formula	space group	case	functional	remark	result
gamma-TiCu (110) surface	P4/nmm	-	r²SCAN	-	vacuum work function 4.46 eV
B3 beryllium telluride	-	-	r2SCAN, at 300 K with vibrations	-	phonon-corrected volume V at room temperature from the r2SCAN meta-GGA 22.92 Å^3/atom
Ti5CuBi3	P63/mcm	-	the bands' velocities (r2SCAN, with PBEsol's spin-orbit correction)	-	unscreened plasma frequency ωp from the r²SCAN functional 2.50 eV
ZrZnAs2	P3m1	-	HSE06	-	theoretical density 5.81 g/cc; decomposition energy ΔEd (compound minus competing phases) 129 meV/atom
NaLa2Y	R-3m	-	r²SCAN	-	mean atomic volume 37.1 Å^3/atom
Al3Zr10N16	R-3m	-	r²SCAN	-	minimum principal-axis plasma energy ħω_p,min 1.76 eV; intermediate principal plasma energy normalized to the largest 1; solar absorption efficiency of a flat surface 72 %; daylight transmittance at a film thickness of 200 nm 4 %; plasmonic figure of merit −ε′/ε″ at 555 nm 0.00; reflectance (555 nm) 25 %
SrCaIn4Sb2As2 (001) surface	P2_1/m	-	r2SCAN+rVV10	-	E_surf 0.82 J m⁻²
ZnNi3O2(SeO3)2	R-3m	temperature: 300	r2SCAN+U	-	four-phonon contribution to the total scattering rate of heat-carrying phonons at room temperature (BTE, r2SCAN+U) 4.2 %; phonon mean free path at 50% cumulative lattice thermal conductivity at room temperature (BTE, r2SCAN+U) 47.4 nm
Fe8NiRh3	P4/mmm	(001) surface	r²SCAN	-	E_surf 2.42 J m⁻²
CsCdIBr2	P4/mmm	temperature: 600, bands: hse06, doping: 21	Boltzmann transport at a constant relaxation time (r2SCAN's bands fitted to HSE06's, with spin-orbit coupling)	-	peak thermoelectric power factor (PF) for electrons at 600 K with a constant relaxation time of 10 fs 4.6 μW/(cm K²); n-type PF_max (best axis, 600 K, τ = 10 fs) 5.4 μW/(cm K²); n-type power factor anisotropy at 600 K (best-axis peak over worst-axis value at the same doping) 1.3; S (p-type, 10²¹ cm⁻³, 600 K, constant τ) 129 μV/K; m*_cond (p = 10²¹ cm⁻³, T = 600 K) 1.50 m_e; Nv*K* at 600 K for a hole density of 10²¹ cm⁻³ 2.1
HgAsP (011) surface	I2_12_12_1	-	r²SCAN	-	vacuum work function 5.25 eV
AlB3O6	P63/m	-	r²SCAN	-	theoretical density 2.47 g/cc; decomposition energy ΔEd (compound minus competing phases) 45 meV/atom; atomization energy per atom 6.60 eV atom⁻¹
calcium tetraboride	P4/mbm	-	r²SCAN	-	theoretical density 2.65 g/cc; decomposition energy ΔEd (compound minus competing phases) -19 meV/atom; atomization energy per atom 5.84 eV atom⁻¹; density of states at the Fermi energy 0.13 per eV per atom
K3VO4	Pnma	-	r2SCAN+U	-	magnetic moment 0.00 μB per atom
Ag2CuTaTe4	P-42m	(100) surface	r²SCAN	-	ionization energy 4.45 eV
Lu2HfO5	Cmcm	-	PBE0	without LO-TO splitting	highest Γ-point phonon frequency 734 cm-1